Within optB88-vdW//rev-vdW-DF2, iridium adatoms on the (111) face of iridium (1.03 nm² cell) (remark: not checked against measurements) is found to have an average formation energy per adsorbate at a coverage of 1.0 nm⁻², relative to bulk Ir of 1.73 eV and an average formation energy per adsorbate at a coverage of 15.5 nm⁻², relative to bulk Ir of -0.01 eV.
Within r²SCAN, W at the fcc Rh Σ9 (114)[1-10] symmetric tilt GB (one solute atom per 1.23 nm²) (remark: only its sign was checked against measurements; the host has moments that may be an artifact; the fracture surfaces are metastable) is found to have a Rice-Wang embrittlement energy per solute atom, signed negative for embrittlers and positive for cohesion enhancers, solute at its lowest-energy site on either fracture surface of -0.33 eV and a change in ideal work of separation per area, solute in its most stable free-surface site on either side of -0.04 J m⁻².
A Ga atom (neighbours O at 1.80, 1.85, 1.85 and 1.85 Å; nearest metal Zn at 2.90 Å) in amorphous InGaZnO_x (In/Ga/Zn molar ratio 1/1/4) (defect-free, quenched sample 1) was studied in r²SCAN (remark: not checked against measurements; a learned potential made the glass), where its ΔEB(Ga 1s, initial state) with respect to the pristine-film Ga average equals -0.11 eV.
Within r2SCAN+rVV10, the reaction Si-N + HF → Si-F + H-N of one molecule with one Si-N bond in non-crystalline Si3N4 (at one 1.63 Å bond picked for a low transition state, with the attacked Si bonded to 4 N, and the leaving N to 2 Si at an angle of 113° to the bond, before the molecule comes) (remark: a learned potential made the glass) is found to have a q_Bader(attacked Si) of 3.05 e and a net atomic charge of the leaving N from Bader analysis of -2.21 e.